Calculated properties

ordered Sn2CdTe2.5S0.5 in Cmmm, no. 65 | optB86b-vdW | density of states within about 0.4 eV of the Fermi energy 0.204 states/eV per atom